formula & symmetry & theory & electronic permittivity by r2SCAN \\
\hline
Na$_4$Al$_2$TaNbO$_{10}$ & Pm, No. 6 & r2SCAN meta-GGA & 3.66 \\